Calculated properties

slab model of the tetragonal HfO2 (110) surface (P42/nmc, free-standing, 6 cation layers), indexed with a = 3.6 Å, b = 3.6 Å, c = 5.2 Å, 1 × (O → NH) per 26 Å² on each surface by LDA on r2SCAN+rVV10 geometries (remark: not checked against measurements) → energy of the parent bulk crystal relative to the bulk monoclinic (P21/c) phase 114.6 meV per cation
aqueous [Bi(C3H4N2)(H2O)7]³⁺, dodecahedral, singlet, ligand bound by 1 ring N, protonated at ring N; ligand, in any protonation state: imidazole by ωB97M-V/SMD//B3LYP-D4 with no outer waters → Bi IAO atomic charge 1.80 e, intrinsic atomic orbital charge on the imidazole ligand 0.29 e, average net charge per water ligand from IAO population analysis 0.13 e, q_IAO(most positive H) 0.435 e
Ni(iPr-amd)2 adsorbed on Ni/Si-terminated NiSi(111) precovered with 2.6 H per nm², 1.54 nm² cell, iPr-amd: N,N'-diisopropylacetamidinate by RPBE//rev-vdW-DF2 (remark: the same calculation in rev-vdW-DF2 missed its lab check on clean surfaces; the surface itself rearranges; the layer rearranges into a higher form than its reference, and a lower one may exist; it binds differently on the clean surface) → ΔE_ads relative to the clean surface (positive = weaker adsorption) 0.80 eV
reaction AlH3(N(CH3)3)* → AlH3* + N(CH3)3* on Ir(111) precovered with 11.6 F per nm², cell cross-section 1.03 nm^2 by rev-vdW-DF2 (remark: this method missed its lab check on clean surfaces' barriers; it may split as it lands; only an estimate, as no saddle converged) → forward activation barrier from the adsorbed reactant 2.87 eV
Si(111) with one Cl on each top Si atom, etch step (*Si)2SiCl2 → the surface without it + SiCl2(g) (SiCl2 leaving; once the site has reacted with 1 HCl), 1.15 nm^2 surface supercell by transition-state theory on rev-vdW-DF2//r2SCAN+rVV10 (remark: r2SCAN+rVV10 missed its lab check on barriers; includes the strain of a crowded layer; the products lie above the transition state) → log10 of the rate constant of the barrier-crossing step at 25 °C, with k in s⁻¹ -13.1, log10 of the rate constant of the barrier-crossing step at 250 °C, with k in s⁻¹ -1.2, log10 of the rate constant of the barrier-crossing step at 600 °C, with k in s⁻¹ 5.2
Mo(PF3)6/Mo3Si(110) (Si-terminated) by rev-vdW-DF2 → ΔZPE_ads 0.02 eV, q_ads (Bader) -0.12 e, work function change upon adsorption at one adsorbate per 2.03 nm² -0.05 eV, highest harmonic vibrational frequency of the adsorbate 910 cm-1
amorphous InGaZnO4 of low density (5.24 g/cm³), In atom (bonded to 5 O; 3.95 Å from the defect) at an O vacancy holding one H (charge +1; as H on metal; the missing O was bonded to 2 Ga and 1 Zn; nearest metals Ga at 1.7 Å, Zn at 1.8 Å, Ga at 2.8 Å, Zn at 3.4 Å and Ga at 3.7 Å) by DFT (r2SCAN) (remark: such values missed their lab check, which had only other elements; a learned potential made the glass; the structure isn't a minimum in HSE06; includes a lasting rearrangement of the glass; the sign means little, as η is near 1) → C_Q(¹¹⁵In) -203 MHz, η_Q 0.95
β-Si3N4(0001) with 6.0 × 10¹⁴ cm⁻² OH and 6.0 × 10¹⁴ cm⁻² NH, reaction O-H* + HfI4 → O-HfI3* + HI, simulation cell cross-section 1.50 nm² by r2SCAN+rVV10 (remark: the slab has a lower form) → newly formed Hf-O bond length in the product 1.89 Å
ScAl (Pm-3m, No. 221), native scandium interstitial, (Sc-Sc)_Sc dumbbell interstitial, ~⟨101⟩ orientation by r2SCAN + dilute-defect thermodynamics with r2SCAN vibrations (remark: not checked against measurements) → lg c_d at thermal equilibrium, 400 °C, stoichiometric material, c_d per lattice site -28.3, log10 of the equilibrium defect site fraction (per lattice site) at 400 °C, 0.2 at.% Al excess -30.1, log10 of the equilibrium defect site fraction (per lattice site) at 400 °C, 0.2 at.% Sc excess -26.6
zinc-blende GeSi (F-43m), Nb on Si's site, ordered model, charge -1, 2 unpaired electrons, no free-carrier scattering, 1e20 defects/cm³, 300 K, relaxation-time approximation by HSE06 (partly with r2SCAN force constants) + T-matrix and Boltzmann transport (remark: the same calculation in r2SCAN missed its lab check on dopants that give free carriers; leaves out scattering by the defect's spin or reorientation; from a small supercell, whose images affect the defect strongly; the real, disordered material conducts heat much less well) → ν at 50% cumulative κ_L 1.3 THz, phonon MFP at 50% thermal conductivity accumulation 850 nm
gaseous MoPhF5⁺, doublet, rearranged, cation of: pentafluoro(phenyl)molybdenum by ωB97X-D3(BJ) → minimum internuclear distance r_min(Mo–C) 3.182 Å, minimum internuclear distance r_min(Mo–F) 1.772 Å
outward diffusion of H at the Al-terminated γ-TiAl(110) surface, indices of the four-atom cell, 1.5 H atoms/nm², from its most stable site up to 2.15 Å deep to that on the surface by BEEF-vdW on rescaled rev-vdW-DF2 geometries (remark: not checked against measurements) → E_a (overall, without ZPE) 0.46 eV
C15 Au2Pb, r2SCAN-optimized geometry by DFT (r2SCAN) → average carrier speed at the Fermi level 6.00 ×10⁵ m/s
gaseous GaCl2(NHtBu), name: (tert-butylamido)dichlorogallium by PBE0-D3(BJ)//ωB97X-D3(BJ) → IP_vert 8.96 eV
cyclo[CH(SiCl2)CHCHCHCH]* ⟶ (Cp)* + SiCl2* on NbSi2(10-12) with Si termination by harmonic transition-state theory on rev-vdW-DF2 (remark: this method missed its lab check on barriers) → log₁₀ of the forward rate constant k_f (s⁻¹) at 200 °C 6.7, log₁₀ of the forward rate constant k_f (s⁻¹) at 300 °C 8.0, log₁₀ of the forward rate constant k_f (s⁻¹) at 400 °C 9.0, log10(k_rev/s⁻¹) at 300 °C, per site at unit coverages 8.6
an adlayer of SiH3 on Mo/Si-terminated tetragonal MoSi2(110), 1.25 nm² cell by rev-vdW-DF2 (remark: not checked against measurements) → ΔE_f per adsorbate at 6.4 nm^-2 vs. SiH4(g) and H2(g), mean -0.92 eV, ΔE_f per adsorbate at 7.2 nm^-2 vs. SiH4(g) and H2(g), mean -0.77 eV, ΔE_f per adsorbate at 8.0 nm^-2 vs. SiH4(g) and H2(g), mean -0.65 eV
a shorted capacitor of polar (Pca21) Hf0.5Zr0.5O2 (001) between RuAl(110) electrodes, 8 cation planes thick, ordered alloy, CsCl-type RuAl strained to fit the film, abrupt single-domain model, polarization counted from cubic fluorite, polarized from bottom to top, with one O vacancy in the outermost layer at the bottom interface, one per 79 Å², neutral cell by RPBE on r2SCAN+rVV10 geometries (remark: not checked against measurements) → defect formation energy of the vacancy (chemical potential from O2 at 0 K, no correction applied) 3.18 eV
alpha-Al2O3 (R-3c), Mo on Al's site, charge +3, no free-carrier scattering, 1e20 defects/cm³, 300 K, relaxation-time approximation by HSE06 (partly with r2SCAN force constants) + T-matrix and Boltzmann transport (remark: the same calculation in r2SCAN missed its lab check on dopants that give free carriers; the defect's scattering is probably a little low; may not be converged in the phonon mesh) → ν at 50% cumulative κ_L 3.9 THz, phonon MFP at 50% thermal conductivity accumulation 43 nm
conversion of adsorbed CH2C and adsorbed oxygen into adsorbed CHC and adsorbed OH on W(110) by harmonic transition-state theory on r2SCAN+rVV10//rev-vdW-DF2 (remark: the same calculation in rev-vdW-DF2 missed its lab check on barriers; a lower path, on which other bonds change too, may exist) → log10 of the forward rate coefficient in s⁻¹ per surface site at 200 °C, for unit coverages of the reactants -3.1, log10 of the forward rate coefficient in s⁻¹ per surface site at 300 °C, for unit coverages of the reactants -0.3, log10 of the forward rate coefficient in s⁻¹ per surface site at 400 °C, for unit coverages of the reactants 1.7, log10(k_rev/s⁻¹) at 300 °C, per site at unit coverages 0.8
amorphous ZrF4 (a-ZrF4), reaction Zr(CH3)2* + F* + Al(CH3)3(g) → Zr(CH3)3* + AlF(CH3)2(g) at a top Zr atom (originally bonded to 6 F), 1.39 nm^2 surface supercell by rev-vdW-DF2//r2SCAN+rVV10 (remark: not checked against measurements; one site of one small amorphous model) → reaction energy of ligand uptake 0.82 eV
slab model of the tetragonal ZrO2 (100) surface (P42/nmc, free-standing, 8 cation layers), top and bottom surfaces each with 4 H2O added per 37 Å², Miller indices of the 3.6 × 3.6 × 5.2 Å cell by r2SCAN+rVV10 (remark: not checked against measurements; some molecules are loosely bound and turn easily; sensitive to the arrangement of H) → vacuum-level difference ΔE_vac between the two sides (absolute value) 0.01 eV
4H-SiC:B (P63mc, [B] = 1.0×10²¹ cm⁻³, 2.08% of Si sites), periodic array of neutral dopants, site beside 4 C (hexagonal), at the undoped r2SCAN lattice, a competing form, moved to the site beside 4 C (quasi-cubic), site symmetry 3m by DFT (r2SCAN) (remark: not checked against measurements) → total energy relative to the favored structure with 3m site symmetry 0.03 eV, average B nearest-neighbor distance 1.763 Å, shortest distance from B to an atom in its first coordination shell 1.756 Å, largest distance from B to a nearest neighbor 1.765 Å, shift of B away from its nominal lattice site 0.02 Å
gas-phase reaction WOCl4(NH3) → WOCl4 + NH3 by a collision-limit estimate on ωB97M-V//PBE0-D3(BJ) (remark: not checked against measurements) → log10 of an upper bound on the high-pressure rate constant in s⁻¹ at 200 °C 6.2, log10 of an upper bound on the high-pressure rate constant in s⁻¹ at 300 °C 8.0, log10 of an upper bound on the high-pressure rate constant in s⁻¹ at 400 °C 9.2
a-InGaZnO (In:Ga:Zn = 1:3:6), O atom (bonded to 2 Ga and 1 Zn; to 3 Ga and 1 Zn without the defect; 2.23 Å from the defect) at an O vacancy holding one H (charge +1; as H on metal; the missing O was bonded to 2 Ga and 1 Zn; nearest metals Ga at 1.8 Å, Zn at 2.3 Å, Ga at 2.3 Å, Zn at 3.1 Å and Ga at 3.1 Å) by HSE06 on r2SCAN geometries (remark: such values missed their lab check; a learned potential made the glass) → NQCC C_Q for ¹⁷O 4.46 MHz
monoclinic HfO2(010) between Pt(111) electrodes, O atom (bonded to 2 Hf at 2.00 to 2.06 Å and 1 Pt at 2.07 Å; 2.0 Å into the monoclinic HfO2(010) from the electrode's outer plane) in a stack by DFT (r2SCAN) (remark: one small model of the interface) → O Bader charge (ground state) -1.20 e, electron gain on the core-hole atom in bands within about 1 eV of the Fermi level 0.00
gaseous CH3CHCl by ωB97M-V//ωB97X-D3(BJ) (remark: not checked against measurements) → adiabatic EA 0.51 eV
(101) surface of α-cristobalite SiO2 with 4.9 NH2 groups per nm², band of the Si-N stretch of NH2 bonded to Hf and Si (mixed with the motion of the slab's own bonds; one mode per cell) at the reacting site after the step N-H* + Hf(NEtMe)4 → N-Hf(NEtMe)3* + HNEtMe, supercell cross-section 1.6 nm² by DFT (PBEsol) (remark: one of several forms of this termination; the product may have lower forms) → mean bond distance of the stretching bonds 1.760 Å
h-BN (P63/mmc), Cr on B's site by DD-RSH-CAM (remark: this method missed its lab check on levels) → PL band width W(300 K) for electron capture by the +1 state 0.72 eV
Lu-doped rutile TiO2 with 2 Lu replacing Ti and 1 O vacancy per 16 formula units, most stable configuration found, fully relaxed cell, P1 symmetry, parent rutile axes a ≤ b, monodomain response at 0 K and fixed strain by r2SCAN+rVV10 with PBEsol's Born charges and ε∞ (remark: this method missed its lab check; the rutile cell can't hold a distortion that may lower it; the cell is polar, so this may be a frozen ferroelectric's response; undoped rutile TiO2 comes out much too soft) → large-signal permittivity along c over ±1 MV/cm 195, field-induced polarisation along c at 1 MV/cm, stiffer sense 13.44 μC cm⁻², energy storage density at 1 MV/cm in the stiffer direction along the c axis 6.28 J/cm³, field-induced polarisation along c at 1 MV/cm, softer sense 21.00 μC cm⁻², capacitive energy density at a c-axis field of 1 MV/cm (dielectrically softer polarity) 9.19 J/cm³
reaction Rh(CO)* → Rh* + CO* on Rh(111) precovered with 9.9 AlCl per nm², cell cross-section 1.01 nm^2 by RPBE//rev-vdW-DF2 (remark: this method puts whole depositions too far uphill; the surface itself rearranges; the layer rearranges into a higher form than its reference, and a lower one may exist; an adsorbed state may be short-lived) → ΔE_rxn (species adsorbed separately) 1.54 eV
tetragonal BTO, titanium-site tantalum by r2SCAN with HSE06 band edges + a hydrogenic model with r2SCAN's band mass (remark: the perfect host is probably unstable at 0 K; spin-orbit coupling matters here, and is left out; less sure for a partly filled d or f shell; the host's gap is unsure; this method missed its lab check) → (1+/0) thermodynamic transition level above the valence band edge 3.31 eV, (1+/0) thermodynamic transition level below the conduction band edge 0.00 eV
amorphous Si28B6P4O75 (BPSG, 3 B : 2 P : 14 Si), reaction B-O + HF → B-F + H-O of one molecule with one B-O bond, attack on B in one BO3 unit, breaking a representative 1.35 Å bond to the O that bridges 1 B and 1 Si at 142° by transition-state theory on r2SCAN+rVV10 (remark: not checked against measurements; the glass is a bond-switching model; the highest of 2 saddles; no tunnelling or back reaction) → log10 prefactor (s⁻¹, incl. ZPE term, 25 °C) 13.3, log10 rate coefficient (s⁻¹, molecule already at the bond, 400 °C) 3.4, log10 of the reaction rate per bond in s⁻¹ at 400 °C, in equilibrium with the gas at 1 bar 0.0, log10 prefactor (s⁻¹, incl. ZPE term, 400 °C) 12.4, log10 rate coefficient (s⁻¹, molecule already at the bond, 900 °C) 6.9, log10 of the reaction rate per bond in s⁻¹ at 900 °C, in equilibrium with the gas at 1 bar 2.4